compound, symmetry, theory, remark, result
Mg6Pd, No. 63, r²SCAN, -, color coordinate L* 93; CIELAB red-green coordinate a* 0.00; color parameter b* 1; C* 1
Y4RuIn, No. 216, r²SCAN, -, wavelength of the reflectance dip 630 nm; R at the reflectance dip 49 %
Ca2Mg3Zn4, No. 64, r²SCAN, -, spectral reflectance R(λ) at 450 nm 65 %; spectral reflectance R(λ) at 550 nm 75 %; spectral reflectance R(λ) at 633 nm 76 %; spectral reflectance R(λ) at 650 nm 76 %
Y5Au4Zn, No. 123, r²SCAN, -, bulk modulus 87 GPa
NdGa, No. 63, r²SCAN, -, Nd 5d orbital occupancy per atom 2.0; DOS-weighted average of E − EF over occupied Nd 5d states -1.32 eV; Ga 4s orbital occupancy per atom 1.1; DOS-weighted average of E − EF over occupied Ga 4s states -5.90 eV; Ga 4p orbital occupancy per atom 2.3; DOS-weighted average of E − EF over occupied Ga 4p states -1.50 eV
Rb2NaPdF6, No. 139, HSE06, -, calculated band-gap energy 2.70 eV
Y3Se2S2, No. 12, r2SCAN+rVV10, -, 11 component of the elastic stiffness tensor in Voigt notation 95.8 GPa; 12 component of the elastic stiffness tensor in Voigt notation 40.6 GPa; 13 component of the elastic stiffness tensor in Voigt notation 36.6 GPa; 22 component of the elastic stiffness tensor in Voigt notation 127 GPa; 23 component of the elastic stiffness tensor in Voigt notation 21.1 GPa; 33 component of the elastic stiffness tensor in Voigt notation 125 GPa
PtInGe, No. 129, r²SCAN, "metallic, and in good metals electrons carry most of the heat", Pugh's ratio B/G 4.00; vl 3.81 km/s; transverse speed of sound 1.65 km/s; average acoustic velocity 1.87 km/s; θ_Debye 205 K; minimum lattice thermal conductivity 0.54 W m-1 K-1
RbYNiS3, No. 11, r2SCAN+rVV10, -, Rb-site Vzz -3.75 ×10²¹ V/m²; rubidium electric field gradient (EFG) asymmetry parameter 0.11; magnitude of the Rb quadrupole coupling constant 12.1 MHz; highest ν_NQR(Rb) 6.06 MHz; Y-site Vzz 4.22 ×10²¹ V/m²; yttrium electric field gradient (EFG) asymmetry parameter 0.21
AuSe2Br, Cm, HSE06, -, calculated smallest valence-to-conduction band separation at the same k-point 0.50 eV; calculated band gap with SOC 0.05 eV; calculated spin-orbit-corrected direct band-gap energy 0.52 eV
Cu2Se, No. 96, r²SCAN, -, conduction-band effective mass 0.28 m₀
LiRaH3, No. 221, r²SCAN, -, energy above the ground-state hull 0.0 meV per atom; E_coh per atom 2.57 eV atom⁻¹; D_calc 5.63 g/cm3; ΔEf with SOC -0.561 eV atom⁻¹